Simulation summary

Crystal; Symmetry; System; Functional; Remark; Highest Γ-point phonon frequency [cm^-1]
MgAl₂HfO₆; No. 146; lattice fixed to that of MgSc₂HfO₆; DFT-PBEsol; without LO-TO splitting; 589
MgLaCuP2; P3m1; -0.8% biaxial strain in the (11-20) plane; DFT-r2SCAN; without LO-TO splitting; 383
RhPTe; No. 198; -; PET-OMAD-S (machine-learned potential); without LO-TO splitting; 349
RbCdBiI₆; No. 149; P = 6 GPa; DFT-PBEsol; without LO-TO splitting; 159
HfSiC₂; No. 186; P = 5 GPa; DFT-r2SCAN; without LO-TO splitting; 885
In₂Al₂NP₃; No. 25; -; DFT-PBEsol; without LO-TO splitting; 644
W₅MoN₆; No. 156; -; DFT-PBEsol; without LO-TO splitting; 739
Ta4Mo; R-3m; -; DFT-r2SCAN; without LO-TO splitting; 210